Q: What does optB88-vdW//rev-vdW-DF2 give for OH adsorbed on Mo(321) precovered with 1.8 acac per nm² (1.67 nm² cell, acac: acetylacetonate) (remark: the same calculation in rev-vdW-DF2 missed its lab check on clean surfaces; the layer has a lower arrangement that the search missed; the clean surface's cell may differ in width)?
A: The coverage-induced change in adsorption energy from the clean surface (positive if weaker) is 0.01 eV.

Task: estimate the r²SCAN+rVV10//rev-vdW-DF2 result for Rh(CH2CHCH2)3 on the (211) surface of rhodium precovered with 7.9 NH species per nm² (supercell area of 1.78 nm²) (remark: the same calculation in rev-vdW-DF2 missed its lab check on clean surfaces; an adsorbed state may be short-lived; it may split as it lands; the slab's lower magnetic state isn't used).
Answer: coverage-induced change in adsorption energy from the clean surface (positive if weaker) 2.75 eV

Task: estimate the optB88-vdW//rev-vdW-DF2 result for CH3CHI adsorbed on Ru(0001) precovered with 1.3 hfac per nm² (1.59 nm² cell, hfac: hexafluoroacetylacetonate) (remark: the same calculation in rev-vdW-DF2 missed its lab check on clean surfaces; the clean surface's cell may differ in width).
Answer: coverage-induced change in adsorption energy from the clean surface (positive if weaker) -2.11 eV

Task: estimate the optB88-vdW//rev-vdW-DF2 result for BH3 adsorbed on Ir(111) precovered with 21.3 B per nm² (1.03 nm² cell) (remark: the same calculation in rev-vdW-DF2 missed its lab check on clean surfaces; the surface itself rearranges; the layer rearranges into a higher form than its reference, and a lower one may exist; the search may have missed a lower arrangement of the layer).
Answer: coverage-induced change in adsorption energy from the clean surface (positive if weaker) 0.39 eV